Simulation summary

With DFT-r2SCAN, we obtain for an In atom (bonded to 5 O; to 6 O without the defect; 2.81 Å from the defect) at an O vacancy holding one H (charge +1; as H on metal; the missing O was bonded to 3 In and 1 Zn; nearest metals Zn at 2.0 Å, In at 2.1 Å, In at 2.2 Å, In at 2.8 Å and In at 3.5 Å) in amorphous indium-zinc oxide (2:1 In:Zn) (remark: not checked against measurements; a learned potential made the glass; without the cell's charged background, about 0.2 eV higher per unit of positive charge; with the core hole its sign may differ) an initial-state In 1s binding-energy shift (relative to its element's mean in the defect-free film) of 0.14 eV and an initial-state In 1s binding-energy shift (relative to the same atom without the defect) of 0.05 eV.
Calculations on an In atom (bonded to 6 O; 2.44 Å from the defect) at interstitial H (charge -1; as a hydroxyl; nearest metals In at 2.4 Å, In at 2.5 Å, In at 2.7 Å, In at 2.9 Å and In at 2.9 Å) in amorphous In2O3 with DFT-r2SCAN (remark: not checked against measurements; a learned potential made the glass; it may ionize in a larger cell; metals trap two of the electrons, and in HSE06 such forms are almost never as stable as charge +1; includes a lasting rearrangement of the glass; without the cell's charged background, about 0.2 eV higher per unit of positive charge; with the core hole its sign may differ) yield an initial-state In 1s binding-energy shift (relative to its element's mean in the defect-free film) of -0.01 eV and an initial-state In 1s binding-energy shift (relative to the same atom without the defect) of -0.27 eV.
Calculations on an In atom (neighbours O at 2.07, 2.09, 2.21, 2.22, 2.26 and 2.47 Å; nearest metal Ga at 2.95 Å; 3.39 Å from the defect) at an O vacancy (charge +2; the missing O was bonded to 1 In and 2 Ga; nearest metals Ga at 1.8 Å, Ga at 2.3 Å, In at 2.5 Å, In at 3.1 Å and In at 3.4 Å) in amorphous In-Ga oxide (In:Ga = 1:1) with DFT-r2SCAN (remark: not checked against measurements; a learned potential made the glass; without the cell's charged background, about 0.2 eV higher per unit of positive charge; with the core hole its sign may differ) yield an initial-state In 1s binding-energy shift (relative to its element's mean in the defect-free film) of 0.01 eV and an initial-state In 1s binding-energy shift (relative to the same atom without the defect) of -0.33 eV.
With DFT-r2SCAN, we obtain for an In atom (bonded to 6 O; 3.82 Å from the defect) at an O vacancy holding two H (charge +2; as one H on metal and a hydroxyl; the missing O was bonded to 2 In and 2 Zn; nearest metals Zn at 1.9 Å, In at 2.1 Å, Zn at 2.6 Å, In at 3.0 Å and In at 3.6 Å) in amorphous indium-zinc oxide (1:1 In:Zn) (remark: not checked against measurements; a learned potential made the glass; without the cell's charged background, about 0.2 eV higher per unit of positive charge; with the core hole its sign may differ) an initial-state In 1s binding-energy shift (relative to its element's mean in the defect-free film) of 0.24 eV and an initial-state In 1s binding-energy shift (relative to the same atom without the defect) of 0.00 eV.
Calculations on an In atom (bonded to 5 O; to 4 O without the defect; 3.84 Å from the defect) at an O vacancy (charge +2; the missing O was bonded to 1 In and 3 Zn; nearest metals Zn at 1.6 Å, Zn at 2.2 Å, Zn at 2.2 Å, In at 3.2 Å and In at 3.3 Å) in amorphous indium-zinc oxide (1:2 In:Zn) with DFT-r2SCAN (remark: not checked against measurements; a learned potential made the glass; includes a lasting rearrangement of the glass; without the cell's charged background, about 0.2 eV higher per unit of positive charge; with the core hole its sign may differ) yield an initial-state In 1s binding-energy shift (relative to its element's mean in the defect-free film) of 0.20 eV and an initial-state In 1s binding-energy shift (relative to the same atom without the defect) of 0.05 eV.
Calculations on an In atom (bonded to 5 O; 3.04 Å from the defect) at an O vacancy with one H 2.3 Å away (charge +1; as H on metal; the missing O was bonded to 1 In, 1 Ga and 2 Zn; the metals nearest to the vacant site are Ga at 2.0 Å, Zn at 2.2 Å, Zn at 2.4 Å, In at 3.0 Å and Ga at 3.1 Å) in amorphous InGaZnO4 with DFT-r2SCAN (remark: not checked against measurements; a learned potential made the glass; without the cell's charged background, about 0.2 eV higher per unit of positive charge; with the core hole its sign may differ) yield an initial-state In 1s binding-energy shift (relative to its element's mean in the defect-free film) of -0.08 eV and an initial-state In 1s binding-energy shift (relative to the same atom without the defect) of 0.26 eV.
With DFT-r2SCAN, we obtain for an In atom (with a share of the trapped electrons; neighbours O at 2.12, 2.14 and 2.16 Å; nearest metal Ga at 2.74 Å; 1.78 Å from the defect) at an O vacancy (charge 0; the missing O was bonded to 2 In and 1 Ga; nearest metals In at 1.8 Å, Ga at 1.8 Å, In at 2.5 Å, Ga at 3.6 Å and Ga at 3.6 Å) in amorphous indium-gallium oxide (1:2 In:Ga) (remark: not checked against measurements; a learned potential made the glass; with the core hole its sign may differ) an initial-state In 1s binding-energy shift (relative to its element's mean in the defect-free film) of 0.51 eV and an initial-state In 1s binding-energy shift (relative to the same atom without the defect) of 0.38 eV.
Calculations on an In atom (bonded to 5 O; 3.38 Å from the defect) at interstitial H (charge -1; as H on metal; nearest metals Zn at 1.7 Å, In at 1.9 Å, In at 2.7 Å, In at 3.3 Å and Ga at 3.3 Å) in amorphous 5:1:3 indium-gallium-zinc oxide with DFT-r2SCAN (remark: not checked against measurements; a learned potential made the glass; usually not the lowest form at this charge; without the cell's charged background, about 0.2 eV higher per unit of positive charge; with the core hole its sign may differ) yield an initial-state In 1s binding-energy shift (relative to its element's mean in the defect-free film) of -0.08 eV and an initial-state In 1s binding-energy shift (relative to the same atom without the defect) of -0.10 eV.